Compound, Symmetry, Case, Theory, Remark, net magnetic moment μ [μ_B/atom]
CoCu₈ intermetallic, "I4/mmm, #139", "(001) slab, thickness t = 7.1 Å", HSE12s, -, 0.22
GdSn₂ intermetallic, "Cmcm, #63", -, WC, -, 2.35
SrMn₂SiGe, "Cmcm, #63", -, HSE03, -, 1.63
magnesium manganese selenide (Mg₂MnSe₃), "Imm2, #44", "(100) slab, thickness t = 6.3 Å", optPBE-vdW, not the ground state, 0.83
nickel rhodium fluoride (NiRhF₆), "R-3, #148", "(10-10) slab, thickness t = 4.3 Å", DFT-r2SCAN, -, 0.38
FeCo2B, Pna21, -, DFT-r2SCAN, -, 1.32
Pt₂Pd₂Ni₅ intermetallic, "C2/m, #12", "(001) slab, thickness t = 11.0 Å", DFT-HSE06, -, 0.81
Mn2NiO8, P-3, "sheet, 3 layers", MS-B86bl, -, 0.18